formula & space group & theory & mean distance from the Ag site to its 4 nearest neighbours [Å] \\
\hline
Ag2InSeS2 & Cc, No. 9 & r2SCAN & 2.541 \\
K2LiAgPbO4 & Cm, No. 8 & r2SCAN & 2.330 \\
Ba2Ag2HfS5 & C2/m, No. 12 & r2SCAN & 2.664 \\